Computed values

compound  functional  remark  result
amorphous 85.7SiO₂·11.4Al₂O₃·2.9Li₂O  r²SCAN  a learned potential made the glass  static dielectric constant 4.91
amorphous 96.9SiO₂·3.1Li₂O  r²SCAN  a learned potential made the glass  static dielectric constant 3.97
amorphous 42ZnO·27SnO₂·18WO₃·13SiO₂  r2SCAN with HSE06's shift  a learned potential made the glass  calculated Tauc gap 3.72 eV; refractive index at 633 nm 1.932
amorphous Ta45Al30Zr25 oxide  r2SCAN+rVV10  a learned potential made the glass  density 6.038 g/cm³; Young's modulus 110 GPa; mean coordination of the cations 5.49; mean bond length 1.971 Å; formation energy -3.21 eV/atom
amorphous 82Al₂O₃·18La₂O₃  r2SCAN+rVV10  a learned potential made the glass  density 3.957 g/cm³; Young's modulus 124 GPa; mean coordination of the cations 5.04; mean bond length 1.996 Å; formation energy -3.33 eV/atom
amorphous Ga50Zn27In23 oxide  r²SCAN  a learned potential made the glass  static dielectric constant 13.9
amorphous 35.1Ta₂O₅·64.9TiO₂  r2SCAN+rVV10  a learned potential made the glass  density 6.149 g/cm³; Young's modulus 102 GPa; mean coordination of the cations 5.68; mean bond length 1.945 Å; formation energy -3.13 eV/atom
a-Si₀.₉₁Mg₀.₀₉O₀.₉₉₅N₀.₆₁  r2SCAN+rVV10  a learned potential made the glass  density 2.635 g/cm³; Young's modulus 128 GPa; mean coordination of the cations 4.03; mean bond length 1.716 Å; formation energy -2.14 eV/atom
a-As₂₁Te₂₇Se₅₂  r2SCAN with HSE06's shift  a learned potential made the glass  refractive index at 1550 nm 3.455
a-Si₃₁As₁₂Se₅₇  r2SCAN with HSE06's shift  a learned potential made the glass; this method failed a lab check: Tauc gap, between like materials  calculated Tauc gap 2.20 eV
amorphous 68Al₂O₃·32B₂O₃  r2SCAN with HSE06's shift  a learned potential made the glass  calculated Tauc gap 6.25 eV; refractive index at 633 nm 1.617
a-Al₀.₅₆Hf₀.₄₄O₁.₁₂₆N₀.₃₉₆  r²SCAN  a learned potential made the glass  static dielectric constant 14.7
a-Si₂₇C₆₇N₆ (density 2.169 g/cm³)  r2SCAN+rVV10  a learned potential made the glass  Young's modulus 174 GPa; mean coordination 3.33; mean bond length 1.723 Å; formation energy 0.409 eV/atom; pressure -5.4 GPa
amorphous 90.5In₂O₃·9.5SnO₂  r2SCAN+rVV10  a learned potential made the glass  density 6.890 g/cm³; Young's modulus 115 GPa; mean coordination of the cations 5.67; mean bond length 2.157 Å; formation energy -1.77 eV/atom
amorphous 78.8ZrO₂·11.5Ga₂O₃·9.7Ta₂O₅  r²SCAN  a learned potential made the glass  static dielectric constant 21.8
amorphous Si92B8 oxynitride with 59% N  r2SCAN+rVV10  a learned potential made the glass  density 2.761 g/cm³; Young's modulus 177 GPa; mean coordination of the cations 3.89; mean bond length 1.687 Å; formation energy -1.71 eV/atom
amorphous 79HfO₂·21ZrO₂  r²SCAN  a learned potential made the glass  static dielectric constant 19.0
amorphous Al87Ba13 oxynitride with 38% N  r²SCAN  a learned potential made the glass  static dielectric constant 10.5
a-Si₄₁C₃₅H₂₄ (density 1.782 g/cm³)  r2SCAN+rVV10  a learned potential made the glass  mean bond length 1.908 Å; formation energy 0.147 eV/atom; pressure -2.2 GPa
a-Ge₃₄Sb₂₇Se₃₉  r²SCAN  a learned potential made the glass  static dielectric constant 25.6
amorphous Si61H33N6 at 1.900 g/cm³  r²SCAN  a learned potential made the glass  static dielectric constant 9.52
amorphous Zr53Si39Ta8 oxide  r2SCAN+rVV10  a learned potential made the glass  density 4.329 g/cm³; Young's modulus 94.5 GPa; mean coordination of the cations 5.23; mean bond length 1.957 Å; formation energy -3.30 eV/atom
amorphous 44.3HfO₂·19.8Al₂O₃·35.9TiO₂  r2SCAN with HSE06's shift  a learned potential made the glass  calculated Tauc gap 4.27 eV; refractive index at 633 nm 2.087
amorphous La52Hf48 oxide  r2SCAN with HSE06's shift  a learned potential made the glass  calculated Tauc gap 5.39 eV; refractive index at 633 nm 2.053